Simulation summary

Mn1 O9 Sr3 Ti2 (P$\bar{3}$m1)
functional: r²SCAN+U and HSE06
ε$_{∞}$: 5.52
ionic contribution to the dielectric constant: 70.0
refractive index n: 2.35
linear birefringence: 0.001
optical reflectivity at photon energies below E$_{g}$: 0.162
electronic part of the polarisability (α$_{el}$): 25.0 Å³ per formula unit